According to PBE0-D3(BJ)//ωB97X-D3(BJ), the splitting of a free RhOCl molecule into neutral RhO and Cl fragments (remark: not checked against measurements) has a bond dissociation energy at 0 K of 3.27 eV.
At the B2GP-PLYP-D3(BJ)//ωB97X-D3(BJ) level, homolytic cleavage of the Ru–O bond in gaseous RuO (remark: not checked against measurements; an atom's spin-orbit lowering may be too small) shows a bond dissociation energy at 0 K of 4.95 eV.
According to PBE0-D3(BJ)//ωB97X-D3(BJ), the gas-phase dissociation ZrBr → Zr + Br (remark: not checked against measurements; includes a large, rough spin-orbit shift; a ground state's spin is unsure; an atom's spin-orbit lowering may be too small) has a bond dissociation energy at 0 K of 4.38 eV.
At the r2SCAN-D4//ωB97X-D3(BJ) level, homolytic cleavage of the Lu–F bond in gaseous LuF (remark: not checked against measurements; includes a large, rough spin-orbit shift; an atom's spin-orbit lowering may be too small) shows a bond dissociation energy at 0 K of 7.21 eV.
At the ωB97M-V//ωB97X-D3(BJ) level, the gas-phase dissociation Hdmae → NMe2 + CH2CH2OH (parent molecule: 2-dimethylaminoethanol) (remark: not checked against measurements) shows a bond dissociation energy at 0 K of 3.39 eV.
According to ωB97M-V//ωB97X-D3(BJ), the gas-phase dissociation ZnCl(OAc) → ZnCl + OAc (remark: not checked against measurements) has a bond dissociation energy at 0 K of 4.43 eV.
At the ωB97M-V//ωB97X-D3(BJ) level, the gas-phase dissociation SiF(OMe)3 → SiF(OMe)2 + OCH3 (remark: not checked against measurements) shows a bond dissociation energy at 0 K of 5.35 eV.
At the PBE0-D3(BJ)//ωB97X-D3(BJ) level, the gas-phase dissociation Ti(NMe2)2 → Ti(NMe2) + NMe2 (remark: not checked against measurements; a ground state's spin is unsure) shows a bond dissociation energy at 0 K of 3.43 eV.